Simulation summary

SrCaCd$_{4}$Sb$_{4}$ (space group C2/m), (010) face, 9.4-Å-thick slab / PBEsol / electron affinity 3.35 eV
SnSiO$_{4}$ (space group I$\bar{4}$), (100) face, 5.3-Å-thick slab / PBEsol / electron affinity 5.18 eV
PtAsBr (space group P3m1), two-dimensional (2D) nanosheet, 4 monolayers / PBE+D3(BJ) (remark: doubtful) / electron affinity 4.12 eV
Li$_{3}$AgCl$_{3}$Br (space group I4mm), (100) face, 10.3-Å-thick slab / HSE06@PBE / electron affinity 2.84 eV
PtSiS (space group P2$_{1}$3), (001) face, 11.7-Å-thick slab / r2SCAN / electron affinity 4.94 eV
SnGe$_{4}$Te$_{5}$ (space group Cm), (010) face, 4.2-Å-thick slab / PBE / electron affinity 3.96 eV
NaAg$_{4}$Br$_{5}$ (space group C2/m), (100) face, 6.0-Å-thick slab / PBE / electron affinity 4.66 eV
beta-Ge$_{3}$N$_{4}$ (space group P6$_{3}$/m), (0001) face, 7.8-Å-thick slab / PBE / electron affinity 5.23 eV
4H-SiC (space group P63mc), (10-10) surface, 10.7 Å film, hydrogen-capped / r2SCAN / electron affinity 2.22 eV
Al4PBi2Sb (space group P3m1), (11-20) surface, 4.3 Å film / r2SCAN / electron affinity 3.57 eV
monoclinic GaAlO3 (space group C2/m), (100) surface, 17.5 Å film / PBE / electron affinity 3.69 eV
TlSbPBr (space group R3m), (11-20) surface, 6.0 Å film / PBEsol / electron affinity 3.63 eV